r2SCAN+rVV10 predicts that an Al5 As1 Sb4(100) slab (space group #44) (6.4 Å film) has a calculated E_gap of 0.3 eV.
r2SCAN+SOC gives an As1 La1 N1 Zn1(11-20) slab (space group #160) (4.0 Å film) a calculated E_gap of 0.0 eV.